At the r²SCAN level, a-Fe₆₂B₂₀Ta₁₈ (remark: a learned potential made the glass) shows a mass density of 9.910 g/cm3, a mean bond distance of 2.546 angstrom and a formation energy E_f of 0.0116 eV per atom.

According to r2SCAN with HSE06's shift, non-crystalline Al₂O₃-Y₂O₃-ZrO₂ (molar ratio 27.7:26.2:46.2) (remark: a learned potential made the glass) has a calculated Tauc band gap of 5.46 eV and a refractive index n at λ = 633 nm of 1.950.

At the r2SCAN with HSE06's shift level, non-crystalline Sb₅₉Se₃₂As₉ (remark: a learned potential made the glass) shows a refractive index n at λ = 1550 nm of 5.028.

According to r2SCAN+rVV10, amorphous Ge28Ga23Se49 (remark: a learned potential made the glass) has a mass density of 4.876 g/cm3, an elastic modulus (E) of 40.5 GPa, an average coordination number of 3.25, a mean bond distance of 2.484 angstrom and a formation energy E_f of -0.318 eV per atom.

At the r2SCAN with HSE06's shift level, non-crystalline HfO₂-Ta₂O₅ (molar ratio 75:25) (remark: a learned potential made the glass) shows a calculated Tauc band gap of 4.95 eV and a refractive index n at λ = 633 nm of 2.095.

At the r²SCAN level, non-crystalline Ni₆₀N₂₂Si₉W₉ (remark: a learned potential made the glass) shows a mass density of 8.633 g/cm3, an average coordination number of 9.65, a mean bond distance of 2.410 angstrom and a formation energy E_f of -0.0639 eV per atom.

At the r²SCAN level, amorphous Al85Zr15 oxide (remark: a learned potential made the glass) shows an ε(0) of 11.0.

According to r2SCAN+rVV10, non-crystalline N₃₆Si₆₄ (2.550 g/cc) (remark: a learned potential made the glass) has an elastic modulus (E) of 161 GPa, an average coordination number of 3.65, a mean bond distance of 2.009 angstrom, a formation energy E_f of -0.518 eV per atom and a pressure of -2.7 GPa.